Calculated properties

At the r²SCAN+rVV10 level, 1T-hafnium ditelluride shows a N(E) within ~0.4 eV of EF of 0.195 states/eV per atom.

At the LDA level, the (11-20) surface of SrMg2Rh (R3m) (11.5 Å film) shows a work function of 3.32 eV.

According to r²SCAN, K2IClF2 (I4mm) has an average volume per atom of 25.1 A^3/atom.

At the optPBE-vdW level, a neutral Cu-on-Pd antisite defect in tetragonal PdCu2 (I4/mmm) (supercell size: 27 atoms) shows a N(E) within ~0.4 eV of EF of 0.289 states/eV per atom.

At the r²SCAN level, Mn3CoSi (P213) (remark: doubtful; without LO-TO splitting) shows an ω_max(Γ) of 339 cm^-1.

At the GGA-PBEsol level, the (001) surface of rutile TiO2 (P42/mnm) (4.4 Å film) shows a surface energy of 2.09 J m⁻². In the lab, TiO2 (rutile, P42/mnm) shows a mean surface energy of 2.2 J/m² (calorimetry).

According to MS-PBEl, tetragonal CePdAl3(100) surface (4.3 Å slab) has a work function of 4.07 eV.

According to r²SCAN, Ru2NiAl2 (I4mm) has a ΔHf of -0.45 eV per atom.

At the GGA-PBEsol level, trigonal TiTa2Ru6Al3 (P-3m1) shows a N(E) within ~0.4 eV of EF of 0.504 states/eV per atom, a VRH shear modulus G of 120.1 GPa, a Young's modulus (Voigt–Reuss–Hill average) of 310.2 GPa, an elastic stiffness coefficient c11 of 408.6 GPa, an elastic stiffness coefficient c12 of 169.2 GPa and an elastic stiffness coefficient c13 of 168.2 GPa.

According to r²SCAN, rhombohedral Ga8NAs7 (R3) has a lattice constant a of 9.579 Å, a c lattice constant of 11.83 Å, a crystal density of 5.810 g/cc, an average distance from each atom to its closest neighbor of 2.293 Å and an average nearest-neighbor distance for gallium atoms of 2.227 Å.

At the HSE level, the (110) surface of FePt4Ni4 (I4/mmm) (11.1 Å film) shows a theoretical band gap of 0.00 eV.

At the GGA-PBEsol level, orthorhombic BaInAgSSe2 (Cmcm) shows a Debye temperature ΘD from the average sound velocity of 170.3 K.

According to GGA-PBEsol, hexagonal UCo4B (P6/mmm) (remark: doubtful) has a N(E) within ~0.4 eV of EF of 1.220 states/eV per atom, a degree of spin polarisation around EF of -31.70 % and a max. atomic spin moment ms of 1.085 Bohr magnetons.

According to r²SCAN, orthorhombic Sr2ZnPBi(100) surface (Cmc21) (8.8 Å slab) has an electron affinity (EA) of 2.71 eV.

At the GGA-PBEsol level, Ni4Co8PdPt3 (P3m1) shows a crystal density of 12.26 g/cc, an average distance from each atom to its closest neighbor of 2.454 Å, a lattice constant a of 5.170 Å, a c lattice constant of 8.180 Å, an average distance between Pd and its 12 nearest neighbours of 2.620 Å and an average distance between Pt and its 12 nearest neighbours of 2.616 Å.

At the GGA-PBEsol level, a Li dopant on an Ag site in hexagonal PdAg3 (P63/mmc) (1 in every 18 substituted) shows a N(E) within ~0.4 eV of EF of 0.288 states/eV per atom.

According to vdW-DF2, triclinic In2Al5GeSb6 (P1) (distant pair) (remark: doubtful: it includes the strain energy of another functional's geometry) has a defect pairing energy (negative when pairing is favourable) of 0.118 eV.

According to r²SCAN, an Al dopant on a Zn site in monoclinic MgZnSi2O6 (C2/c) (1 in every 4 substituted) has a theoretical max. energy gap near EF of 4.554 eV and a theoretical energy separation between the highest filled and lowest empty states of 0.000 eV.

At the r²SCAN level, orthorhombic Ba2Sr6Mg (Immm) shows a ΔHf of 0.03 eV per atom.

At the optB86b-vdW level, a neutral O-site vacancy (site 2 of 2) in rhombohedral Mg2YBiO6 (R3) (supercell size: 40 atoms) shows a theoretical max. energy gap near EF of 1.666 eV and a theoretical energy separation between the highest filled and lowest empty states of 0.596 eV.

At the rev-vdW-DF2 level, Ti2NbSb (P4/mmm) shows a N(E) within ~0.2 eV of EF of 0.820 states/eV per atom and a Fermi velocity averaged over the Fermi surface of 3.067 10⁵ m/s.

According to optPBE-vdW, hexagonal tungsten mononitride (P-6m2) has a N(E) within ~0.4 eV of EF of 0.523 states/eV per atom.

According to TASK, tetragonal K2NaNbSe4(100) surface (I-42m) (8.0 Å slab) (remark: doubtful: the cells may differ in a second way, such as a distortion that only some of them made, so their differences needn't come from the stated change) has an electron affinity (EA) of 3.35 eV.

According to HSE, an Ag dopant on a Rh site (9-fold site) in hexagonal Rh2Al5 (P63/mmc) (1 in every 8 substituted) has a substitution energy of 4.21 eV.

According to r²SCAN, a Bi dopant on a Te site (next to 1 Cd and 3 Zn) in trigonal Cd2Zn2S3Te (P3m1) (1 in every 6 substituted) has a substitution energy of 1.94 eV.

At the GGA-PBEsol level, a Zr dopant on a Ca site in cubic Ca6Ag16N (Im-3m) (1 in every 12 substituted) shows a N(E) within ~0.4 eV of EF of 0.416 states/eV per atom.

According to HSE, Pt substituting for Cu in Mo6IrCu (Pm-3) (1 in 4) has a N(E) within ~0.4 eV of EF of 0.792 states/eV per atom.

At the optB86b-vdW level, the (100) surface of NbNiGe (Pnma) (12.5 Å film) shows a work function of 4.88 eV.

At the r²SCAN level, the (11-20) surface of VS (P-6m2) (10.9 Å film) (remark: doubtful) shows a magnetization M of 0.28 μ_B/atom.

According to GGA-PBEsol, an Ag dopant on a Zn site in cubic CaScZn4 (F-43m) (1 in every 16 substituted) has a substitution energy of 0.12 eV.

At the PET-MAD-S 1.6 (machine-learned potential) level, tetragonal BaSr3In4P4 (I4mm) shows an isotropic aggregate VS of 2.190 km/s and a Debye temperature ΘD from the average sound velocity of 232.4 K.

According to optPBE-vdW, monoclinic CoAsP (P21/c) has a 50th-percentile optical transition energy of 2.749 eV.